compound, case, method, remark, thermochemical threshold energy at 0 K [eV]
gas-phase dissociative ionization e⁻ + SiCl3(dmae) → SiCl2(dmae) + Cl⁺ + 2 e⁻, dmae: 2-dimethylaminoethoxo, PBE0-D3(BJ)//ωB97X-D3(BJ), not checked against measurements, 17.36
dissociative electron attachment to gas-phase IF producing I⁻ and F, -, r²SCAN-D4//ωB97X-D3(BJ), not checked against measurements, -0.31
gas-phase EI fragmentation pathway ScH2 + e⁻ → ScH + H⁺ + 2e⁻, -, r²SCAN-D4//ωB97X-D3(BJ), not checked against measurements; a ground state's spin is unsure, 16.39
"gas-phase electron–SnHBr2 collision process yielding the SnHBr⁺ fragment ion, a neutral Br atom and 2 free electrons", -, PBE0-D3(BJ)//ωB97X-D3(BJ), not checked against measurements, 10.89
the gas-phase dissociative electron attachment e⁻ + GeCl3(NCO) → GeCl2(NCO)⁻ + Cl, -, B2GP-PLYP-D3(BJ)//ωB97X-D3(BJ), not checked against measurements, -0.03
gas-phase EI fragmentation pathway POF + e⁻ → PF + O⁺ + 2e⁻, -, B2GP-PLYP-D3(BJ)//ωB97X-D3(BJ), not checked against measurements, 20.57
gas-phase EI fragmentation pathway SiH2(OH2) + e⁻ → SiH(OH2) + H⁺ + 2e⁻, -, CCSD(T)//ωB97X-D3(BJ), not checked against measurements, 16.89
ion-pair production in the gas phase (e + NiOCl → NiCl⁺ + O⁻ + e), -, B2GP-PLYP-D3(BJ)//ωB97X-D3(BJ), not checked against measurements, 10.94
ion-pair production in the gas phase (e + SeF4 → SeF3⁺ + F⁻ + e), -, PBE0-D3(BJ)//ωB97X-D3(BJ), not checked against measurements, 9.39
the gas-phase dissociative electron attachment e⁻ + SiHF2I → SiHFI⁻ + F, -, r²SCAN-D4//ωB97X-D3(BJ), not checked against measurements, 4.32
gas-phase dissociative electron attachment e⁻ + WO2Me → W(O)Me + O⁻, -, PBE0-D3(BJ)//ωB97X-D3(BJ), not checked against measurements, 5.90
gas-phase dissociative ionization e⁻ + CH2=CHCN → CHCHCN⁺ (rearranged) + H + 2 e⁻, parent molecule: acrylonitrile, PBE0-D3(BJ)//ωB97X-D3(BJ), -, 13.64
the gas-phase dissociative ionization e⁻ + MoCp2Me → MoCpMe + Cp⁺ + 2 e⁻, -, B2GP-PLYP-D3(BJ)//ωB97X-D3(BJ), not checked against measurements, 12.62
the gas-phase dissociative ionization e⁻ + CH3OO → O2 + CH3⁺ + 2 e⁻, parent molecule: methylperoxyl radical, PBE0-D3(BJ)//ωB97X-D3(BJ), not checked against measurements, 11.23
gas-phase dissociative ionization e⁻ + Zn(CH2Ph)Cl → ZnCl⁺ + CH2Ph + 2 e⁻, -, ωB97M-V//ωB97X-D3(BJ), not checked against measurements, 11.52
dissociative electron attachment to gas-phase RuFCl2 yielding RuFCl⁻ + Cl, -, ωB97M-V//ωB97X-D3(BJ), not checked against measurements, -0.02